First-principles data

At the PBEsol at r2SCAN's lattice level, a B–H defect pair (B_Ga–H_i) in GaN (charge +1, Cs symmetry) shows a H–N bond length at the defect of 1.027 Å, a H···N distance from the defect H atom to the nearest acceptor it points toward of 2.367 Å and an average distance between the defect B atom and 3 neighboring N atoms of 1.526 Å.
At the PBEsol at r2SCAN's lattice level, a C–H defect pair (C_Si–H_i) in β-Si3N4 in P63/m (charge +1, C1 symmetry) shows a H–N bond length at the defect of 1.027 Å, a H···N distance from the defect H atom to the nearest acceptor it points toward of 1.922 Å and an average distance between the defect C atom and 3 neighboring N atoms of 1.395 Å.